DFT results

According to SevenNet-0 (machine-learned potential), rutile GeO₂ has an E − E(Fd3̄m) of -115.4 meV per atom.
At the r2SCAN meta-GGA level, titanium sulfide (TiS₂) (P6₃/mmc, No. 194) (remark: doubtful: it includes the strain energy of another functional's geometry) shows an E − E(Fd3̄m) of 156.4 meV per atom.
At the r2SCAN meta-GGA level, gold oxide (AuO₂) (Fm3̄m, No. 225) (remark: doubtful) shows an E − E(Fd3̄m) of 188.0 meV per atom.
According to DFT (PBE), MgAg2 (P63/mmc) (remark: doubtful: it includes the strain energy of another functional's geometry) has an E − E(Fd3̄m) of -0.34 meV per atom.